Computed values

RPBE//rev-vdW-DF2 run on HCHO* on Al-terminated Al₃Ta(110) (remark: the same calculation in rev-vdW-DF2 missed its lab check on binding energies) finished: harmonic-oscillator adsorption free energy at 10 Pa, 200 °C = 0.46 eV, harmonic-oscillator adsorption free energy at 10 Pa, 300 °C = 0.72 eV, harmonic-oscillator adsorption free energy at 10 Pa, 400 °C = 0.99 eV
rev-vdW-DF2 run on CHCNH₂ on Co(0001) (remark: this method missed its lab check on binding energies) finished: harmonic-oscillator adsorption free energy at 10 Pa, 200 °C = -1.81 eV, harmonic-oscillator adsorption free energy at 10 Pa, 300 °C = -1.54 eV, harmonic-oscillator adsorption free energy at 10 Pa, 400 °C = -1.27 eV
rev-vdW-DF2//r2SCAN+rVV10 run on (1̄11) facet of monoclinic HfO₂ bearing 2.3 terminal and 2.3 bridging hydroxyl (OH) groups per square nanometer, reaction Hf(NMe2)4 → Hf(NMe2)3* + NMe2* (with further changes of bonds; Hf(NMe2)4 = tetrakis(dimethylamido)hafnium), A = 1.31 nm² per cell (remark: not checked against measurements; other bonds change too) finished: energy of the adsorbed products relative to the separated reactants, with surface annealing = -3.67 eV
r2SCAN+rVV10 run on wurtzite-structure GaN with 33.3% of its cation sites occupied by Sb, 0 GPa, Ga₃₂Sb₁₆N₄₈ quasirandom supercell, single configuration, one polar domain (remark: functionals disagree widely) finished: e33 (clamped-ion) = -0.86 C m⁻², ionic contribution to the piezoelectric coefficient e33 = -0.70 C m⁻²
B2GP-PLYP-D3(BJ)//ωB97X-D3(BJ) run on gas-phase dissociative ionization e⁻ + Mo(NtBu)Br → Mo(NtBu) + Br⁺ + 2 e⁻ (remark: not checked against measurements; a ground state's spin is unsure; spin-contaminated) finished: thermochemical onset at 0 K = 16.15 eV
RPBE//rev-vdW-DF2 run on scission of surface-bound Al(CH₃)₂ into surface-bound Al(CH₃) and CH₃ on Mo(110) (remark: this method puts whole depositions too far uphill) finished: surface reaction energy ΔE, each adsorbate in its own cell = -0.60 eV
DFT (r2SCAN) run on InGaZnO₄ in a low-density amorphous state at 4.75 g/cm³, Ga atom (bonded to 4 O; 3.26 Å from the defect) at an O vacancy holding one H (charge +1; as H on metal; the missing O was bonded to 2 In and 1 Ga; nearest metals Ga at 1.9 Å, In at 2.4 Å, In at 2.9 Å, Zn at 3.3 Å and Zn at 4.0 Å) (remark: such values missed their lab check; a learned potential made the glass) finished: ⁷¹Ga quadrupole coupling C_Q (eQV_zz/h) = -19.3 MHz, η (EFG) = 0.71
PBE0-D3(BJ)//ωB97X-D3(BJ) run on the gas-phase dissociative electron attachment e⁻ + V(O)Me → VO⁻ + CH3 (remark: not checked against measurements) finished: thermochemical onset at 0 K = 1.26 eV